TaCo2Ni (P4/mmm) by DFT-LDA → density of states within about 0.2 eV of the Fermi energy 0.810 states/eV per atom, avg. Fermi velocity vF 2.141 10⁵ m/s, spin polarisation of the electronic states near the Fermi level -34.20 %, largest on-site spin moment 0.334 μ_B
FeRh3Al2 (P4/mmm) by GGA-PBEsol → density of states within about 0.2 eV of the Fermi energy 0.517 states/eV per atom, spin polarisation of the electronic states near the Fermi level -64.69 %, GH 101.9 GPa, Young's modulus E in the Hill approximation 264.2 GPa, C11 314.6 GPa, C12 158.1 GPa
Ti5In3 (Cmmm) by GGA-PBEsol → density of states within about 0.2 eV of the Fermi energy 1.213 states/eV per atom, GH 46.65 GPa, Young's modulus E in the Hill approximation 122.7 GPa, Hill-averaged Poisson ratio 0.315, aggregate compressional wave velocity VP 5.071 km/s, transverse wave speed cT in a polycrystalline solid 2.635 km/s
TiTaNbAl (F-43m) by SOGGA → density of states within about 0.2 eV of the Fermi energy 0.863 states/eV per atom, avg. Fermi velocity vF 3.038 10⁵ m/s, GH 51.65 GPa, Young's modulus E in the Hill approximation 140.3 GPa, C11 206.3 GPa, C12 143.7 GPa
SrScZn2Ga2 (P-3m1), constrained to the SrYZn2Ga2 lattice by GGA-PBEsol → density of states within about 0.2 eV of the Fermi energy 0.438 states/eV per atom
SrAl (Cmcm) by GGA-PBEsol → density of states within about 0.2 eV of the Fermi energy 0.944 states/eV per atom, avg. Fermi velocity vF 3.049 10⁵ m/s, GH 14.87 GPa, Young's modulus E in the Hill approximation 38.26 GPa, Hill-averaged Poisson ratio 0.287, aggregate compressional wave velocity VP 4.127 km/s
Ti2Co2Cu (Immm) by DFT-LDA → density of states within about 0.2 eV of the Fermi energy 1.066 states/eV per atom
PdAuIn2 (P4/mmm), P = 10 GPa by r2SCAN+SOC → density of states within about 0.2 eV of the Fermi energy 0.247 states/eV per atom, avg. Fermi velocity vF 11.10 10⁵ m/s
PtTe (Cmcm) by BEEF-vdW → density of states within about 0.2 eV of the Fermi energy 0.455 states/eV per atom, avg. Fermi velocity vF 7.470 10⁵ m/s, orientationally averaged unscreened plasma frequency 5.880 eV, bulk resistivity × MFP, directional mean 12.71 10⁻¹⁶ Ω m²
Mg2ZnCu3 (R-3m) by r2SCAN meta-GGA → density of states within about 0.2 eV of the Fermi energy 0.372 states/eV per atom, orientationally averaged unscreened plasma frequency 7.636 eV, ωp (basal plane) 7.351 eV, c-axis unscreened plasma energy 8.175 eV, bulk resistivity × MFP, directional mean 8.441 10⁻¹⁶ Ω m², resistivity–mean free path product in the basal plane 8.993 10⁻¹⁶ Ω m²
Mo2B3 (Imm2) by r2SCAN meta-GGA → density of states within about 0.2 eV of the Fermi energy 0.318 states/eV per atom, orientationally averaged unscreened plasma frequency 5.088 eV, bulk resistivity × MFP, directional mean 11.01 10⁻¹⁶ Ω m²
Nb2PdSi2 (Immm) by WC → density of states within about 0.2 eV of the Fermi energy 0.341 states/eV per atom